DFT results

HSE06 gives a La-for-Zr substitution (LaZr) in monoclinic ZrO2 (charge +2, spin 3/2, about C1 symmetry, nucleus: Zr with 7 O at 2.03 to 2.33 Å, 5.72 Å from the atom with the most spin) (remark: a lower, rearranged state exists; the isotropic part is numerically unsure by about 3 MHz; the isotropic part lacks core polarization) an a_iso(⁹¹Zr) of -2.81 MHz.

r2SCAN on HSE06 geometries gives interstitial N (N_i) in ordered Hf0.5Zr0.5O2 (space group Pc, no. 7) (polar orthorhombic phase, Hf and Zr in alternate (001) planes, charge -2, spin 1/2, about C1 symmetry, nucleus: Zr with 1 N at 2.11 Å and 7 O at 2.14 to 2.61 Å, 2.11 Å from the atom with the most spin) (remark: this charge is never the stable one; the isotropic part is numerically unsure by about 3 MHz; the isotropic part lacks core polarization; in a test radical the isotropic part was over 25% off the all-electron value) an a_iso(⁹¹Zr) of 13.3 MHz.